monoclinic Hg<sub>2</sub>Cd<sub>2</sub>S<sub>2</sub>TeSe [Pm], uniaxial [001] strain of +2.4%, laterally clamped; PBE; calculated VBM–CBM gap 0.00 eV
monoclinic cadmium metavanadate [C2/m]; PBE0; calculated VBM–CBM gap 4.83 eV
trigonal Ni<sub>2</sub>Pt [P-3m1]; PBEsol; calculated VBM–CBM gap 0.00 eV
monoclinic MoWCd<sub>2</sub>O<sub>8</sub> [P2], uniaxial strain ∥ [001]: +2.4%; PBE+rVV10L; calculated VBM–CBM gap 2.38 eV
SnGeSb4Te8 [C2/m], -2.4% biaxial strain in the (100) plane, other dimensions held; LDA; calculated VBM–CBM gap 0.00 eV
Cu2InGaO4 [P2/m], on the lattice of Cu2InAlO4; r²SCAN+rVV10; calculated VBM–CBM gap 1.05 eV
SnHf3O8 [P3m1], -2% biaxial strain in the (10-10) plane; PBE; calculated VBM–CBM gap 4.04 eV
orthorhombic FeSbS<sub>4</sub> [Cmmm]; PBEsol; calculated VBM–CBM gap 0.00 eV
monoclinic Nb<sub>3</sub>TaTe<sub>8</sub> [P2/m]; PBE; calculated VBM–CBM gap 0.00 eV
monoclinic alumina [C2/c]; GLLB-SC; calculated VBM–CBM gap 8.37 eV; vs experiment: Al2O3 (hR10, R-3c): band gap 8.7 eV (ceramic, >99% purity)
tetragonal Nb<sub>2</sub>S<sub>5</sub> [I4/mmm]; HSE06; calculated VBM–CBM gap 0.00 eV
w-BN [P63mc], -2.25% biaxial strain in the (0001) plane, other dimensions held; GW (G0W0 from PBEsol); calculated VBM–CBM gap 6.54 eV; vs experiment: unstrained BN (hexagonal, P63/mmc): band gap 6.4 eV (approximate)